Computed values

[r2SCAN on HSE06 geometries] monoclinic HfO2, Ta_Hf-Zr_Hf complex, charge 0, spin 1/2, about C1 symmetry, nucleus: Hf with 7 O at 2.04 to 2.26 Å, 3.29 Å from the atom with the most spin: spin-up minus spin-down electron count in the atom's Voronoi cell = 0.001 electrons
[harmonic transition-state theory on RPBE//rev-vdW-DF2] elementary step Si3H8* → SiH3SiH2* + SiH3* on Ti5Si3(0001) with mixed Si/Ti termination (remark: the program warned about an electronic state; it probably has a faster way to split; no saddle, as the path falls straight to the products): log10 of the forward rate constant in s⁻¹ at 200 °C = 9.6, log10 of the forward rate constant in s⁻¹ at 300 °C = 9.9, log10 of the forward rate constant in s⁻¹ at 400 °C = 10.2, log10 of the reverse reaction rate per site in s⁻¹ at unit coverages and 300 °C = -3.6, log10 of the reaction probability per incident gas molecule at 300 °C = 0.0
[r2SCAN+rVV10] hydroxylated α-quartz SiO2(10-10) with 7.6 vicinal silanols nm⁻², etch step (*O)3SiF + Cl2(g) → (*O)2SiClF + *OCl (Cl2 breaking the Si-O back bond), A_cell = 1.31 nm² (remark: the reference surface relaxed to a lower form): Si-Cl distance at the transition state (a bond that the reaction forms) = 2.17 Å, O-Cl distance at the transition state (a bond that the reaction forms) = 2.11 Å, TS bond distance of the Cl–Cl bond cleaved in the reaction = 2.71 angstrom, scissile Si–O bond length in the transition structure = 1.88 angstrom, TS imaginary frequency (lower bound) = 414 1/cm
[dielectric-dependent r2SCAN hybrid on r2SCAN geometries] SiC (P63mc), Ta on Si's site at the threading edge (a-type) dislocation, 4H polytype, Burgers vector 1/3⟨11-20⟩, line along [0001], glide plane (1-100), lowest core structure found, one defect per 10.1 Å of line (remark: the same calculation in r2SCAN missed its lab check in Si; may not be converged with the cell's size; a better reconstructed core would probably bind less): E_b to the dislocation (E_b > 0 attractive), E_F at midgap, q_core = 0, q_bulk = +1 = 3.58 eV